1. ZnSiN2 (space group P3m1, #156), (0001) plane strained biaxially by -0.75%: LAK theoretical band gap 1.44 eV
2. ordered CdS0.25Se0.25Te0.5 (space group Pm, #6): SevenNet-0 (machine-learned potential) volume 32.1 Å³/atom
3. lanthanum titanium iron silicide (LaTiFe4Si4) (space group C2/m, #12), -1.5% axial strain in the [010] direction: PET-OMat-S (machine-learned potential) energy relative to the unstrained cell 1.511 meV/atom, uniaxial stress, positive in tension -2.149 GPa
4. 3C-AlN: HSE06@PBE theoretical band gap 4.62 eV; vs measured: band gap = 5.34 eV (zinc blende, indirect)
5. gallium aluminum nitride (Ga2AlN3) (space group P63mc, #186): PBEsol energy relative to the P3m1 order with 33% unlike pairs 0.028 meV/atom
6. cubic perovskite LaTiO3, pressure: 3 GPa: PBEsol density of states within about 0.2 eV of the Fermi level 0.381 states/eV per atom
7. ZrTiO4 (space group P-4m2), at 8 GPa: rigid-ion Morse (force field) volume 10.6 Å³/atom
8. tungsten molybdenum silicide (W2MoSi6) (space group C222, #21), (001) in-plane biaxial strain of +1%, no out-of-plane cell relaxation: PBE theoretical band gap 0.00 eV
9. HfNb5CN5 (space group P3m1, #156), pressure: 8 GPa: r2SCAN volume 10.7 Å³/atom
10. Ti3Co3GeSi2 (space group P-62m, #189): PBE energy of formation -0.71 eV/atom
11. tantalum tungsten platinum telluride (TaWPt2Te8) (space group P2/m, #10): PBEsol volume 25.7 Å³/atom
12. galena (PbS) (space group Fm-3m): PW91 theoretical band gap 0.48 eV; vs measured: band gap = 0.4 eV (298 K)
13. γ-InSe (space group R3m, #160), +2.25% axial strain in the [11-20] direction: PBE+D3(BJ) mean transverse strain -0.654 %
14. Hf3Nb2Cr3N8 (space group Pm): MACE-MPA-0 (machine-learned potential) lowest optical phonon at the zone centre (negative if imaginary) 70.29 cm⁻¹
15. B2AsSb (space group P3m1, #156): PBE (remark: without LO-TO splitting) top optical phonon 651 cm-1
16. InGa2PSb2 (space group I-4m2), on the lattice of InGa2PAs2: r2SCAN theoretical band gap 0.27 eV